formula & space group & case & method & remark & result \\
\hline
atomic F adsorbed on Al-terminated γ-TiAl(110) precovered with 21.2 F per nm² & - & 1.37 nm² cell & r²SCAN+rVV10//rev-vdW-DF2 & the same calculation in rev-vdW-DF2 missed its lab check on clean surfaces; the surface itself rearranges; an adsorbed state may be short-lived; the layer has a lower arrangement that the search missed; may include a further rebuilding of the surface; the layer is metastable; the slab's lower magnetic state isn't used & adsorption energy (negative if bound) -6.04 eV \\
HfZrO₄ (HZO) & Pc & complex formed by a hafnium vacancy defect and silicon incorporated on the hafnium sublattice, polar orthorhombic phase, Hf and Zr in alternate (001) planes, charge -4, C1 symmetry, local vibrational mode: the 2nd highest of 3, mainly a stretch of O-Si & DFT (r2SCAN) & - & share of the mode's kinetic energy (on an O 1.65 Å from the defect's Si) 0.56; share of the mode's kinetic energy (on the defect's Si) 0.31; share of the mode's kinetic energy (on an O 1.66 Å from the defect's Si) 0.03 \\
β-Si₃N₄(0001) surface with 6.0 NH₂ and 6.0 NH groups per nm² & - & C atom (in a molecule with no bond to the surface; bonded to 2 H and 2 C; one of 2 alike) of intact adsorbed Ru(EtCp)2, coverage 0.67 per nm² & r²SCAN ΔSCF on r²SCAN+rVV10 geometries & not checked against measurements & core-level C 1s binding-energy shift (relative to C bonded to 2 H and 2 C in gaseous Ru(EtCp)2) -1.03 eV; initial-state part of the C 1s shift (relative to C bonded to 2 H and 2 C in gaseous Ru(EtCp)2) -0.23 eV; final-state (screening) part of the C 1s shift (relative to C bonded to 2 H and 2 C in gaseous Ru(EtCp)2) -0.80 eV \\
a-HfO₂ on a-In₃GaZn₂O₈ & - & O atom (bonded to 3 Hf at 2.04 to 2.12 Å; 1.3 Å from the defect's centre; 5.4 Å into the amorphous HfO2 from the interface) at an O vacancy (charge +2; 5.5 Å into the amorphous HfO2 from the interface) in a stack & r²SCAN ΔSCF on HSE06 geometries & atoms' shifts narrowly missed their lab check; one small model of the interface; includes a wider rearrangement of the stack; atoms move off their sites & core-level O 1s binding-energy shift (relative to the mean line inside the amorphous HfO2 without the defect) 0.29 eV \\
CH₃CH₂O adsorbed on Ru(0001) precovered with 1.3 dmbd per nm² & - & 1.59 nm² cell, dmbd: 2,3-dimethylbutadiene & r²SCAN+rVV10//rev-vdW-DF2 & the same calculation in rev-vdW-DF2 missed its lab check on clean surfaces & formation energy (against CH4(g), H2O(g) and H2(g)) 0.87 eV \\
amorphous In-Zn oxide (In:Zn = 1:3) & - & Zn atom (bonded to 4 O and 1 H; to 4 O without the defect; 2.24 Å from the defect) at interstitial H (charge -1; as H on metal; nearest metals Zn at 1.7 Å, In at 1.9 Å, Zn at 2.2 Å, In at 2.5 Å and Zn at 2.9 Å) & DFT (r2SCAN) & such values missed their lab check; a learned potential made the glass; usually not the lowest form at this charge & quadrupole coupling C_Q of ⁶⁷Zn -13.2 MHz; field-gradient asymmetry η 0.63 \\
uncoated TiN(100) substrate & - & ordered monolayer of the alcohol C10H5F17O (R-OH → RO* + ½ H2, R = 1H,1H,2H,2H-perfluorodecyl), 3.74 molecules per nm², 2 per cell & rev-vdW-DF2 & this kind of calculation missed its lab check & monolayer thickness (from the uncoated surface's top atom to the molecules', not counting H) 14.4 Å \\
α-Al2O3 & R-3c & Y on Al's site next to a vacancy of O, net spin 1 μB at charge -1 and 0 μB at charge -2 & DD-r²SCAN & the spin is unsure; a lower electronic state was found; such values missed their lab check & relaxation energy (charge -1, from the geometry of charge -2) 1.27 eV; Huang Rhys factor (charge -1, from the geometry of charge -2) 21; effective phonon energy (charge -1, along the -1/-2 configuration coordinate) 52 meV; relaxation energy (charge -2, from the geometry of charge -1) 1.23 eV; Huang Rhys factor (charge -2, from the geometry of charge -1) 20; effective phonon energy (charge -2, along the -1/-2 configuration coordinate) 52 meV \\
intermediate of the gas-phase ligand exchange Rh(C2H4)2(acac) + SiH3N(CH3)2 → Rh(N(CH3)2)(C2H4)2 + SiH3OC(CH3)(CHC(CH3)(O)) & - & singlet, with both the old and the new bonds; acac: acetylacetonate & PW6B95-D3(BJ)//ωB97X-D3(BJ) & not checked against measurements & enthalpy at 298 K relative to the separated reactants 24.6 kJ/mol \\
missing O atom with N added, near the boundary of amorphous HfO₂ on amorphous SiO₂ & - & 2.0 Å into the amorphous HfO2 from interface 1 & HISS & one site in one model; the same calculation in HSE06 missed its lab check & transition level above valence band of amorphous HfO2 (+2/-1) 2.03 eV \\
single In interstitial in amorphous SiOₓ, x = 1.75 & - & charge +3, Fermi level at mid-gap, mean over cells' lowest sites & PBEsol on r²SCAN geometries & not checked against measurements; the glass is a bond-switching model & solution energy (against bulk In) 5.77 eV; solution energy (against a free In atom) 3.05 eV \\
IrF6 adsorbed on Ir(211) precovered with 3.7 Si per nm² & - & 1.09 nm² cell & optB88-vdW//rev-vdW-DF2 & the same calculation in rev-vdW-DF2 missed its lab check on clean surfaces; it may split as it lands & adsorption energy (negative if bound) -4.22 eV \\